sulfur substituted on an Si site at the coincidence interface of tetragonal MoSi₂(110) with titanium(0001), 1 solute per 0.71 nm², 4:9 surface unit cell match, twist angle 0.1°, Ti strain 2.8% and 2.5% by RPBE (remark: not checked against measurements; an idealized interface, with no sites tried inside the Ti; a lower structure may exist; a lower, rearranged form isn't counted) -> min E_seg vs. substitutional solute in bulk MoSi₂ (E_seg < 0: segregation favored) -1.53 eV
reaction Rh(MeCp)(chd)* → Rh(chd)* + (MeCp)* on Rh(111) precovered with 10.2 H per nm², 1.57 nm² cell, chd: 1,3-cyclohexadiene by harmonic transition-state theory on rev-vdW-DF2 (remark: this method missed its lab check on clean surfaces' barriers; the path may rise further; only an estimate, as no saddle converged; may be too fast, as any rise to the separated fragments isn't counted) -> log10 of the forward rate constant in s⁻¹ at 200 °C 6.6, log10 of the forward rate constant in s⁻¹ at 300 °C 7.4, log10 of the forward rate constant in s⁻¹ at 400 °C 8.1
a-In-Ga-O (cation ratio In:Ga = 3:1), O atom (bonded to 1 In and 2 Ga; 3.66 Å from the defect) at interstitial H (charge +1; as a hydroxyl; nearest metals Ga at 2.2 Å, In at 2.6 Å, In at 2.6 Å, In at 2.7 Å and In at 2.7 Å) by DFT-r2SCAN (remark: such values missed their lab check; a learned potential made the glass) -> electric quadrupole coupling constant C_Q of the O-17 nucleus 4.89 MHz, asymmetry parameter η of the electric field gradient tensor 0.58
a-In–Ga–Zn–O with cation ratio In:Ga:Zn = 1:1:2, O atom (bonded to 1 In and 2 Ga; 2.46 Å from the defect) at interstitial H (charge -1; as H on metal; nearest metals Zn at 1.6 Å, Ga at 1.8 Å, Zn at 2.9 Å, Ga at 3.0 Å and Ga at 3.3 Å) by LAK on r2SCAN geometries (remark: such values missed their lab check; a learned potential made the glass; usually not the lowest form at this charge; includes a lasting rearrangement of the glass) -> electric quadrupole coupling constant C_Q of the O-17 nucleus 6.11 MHz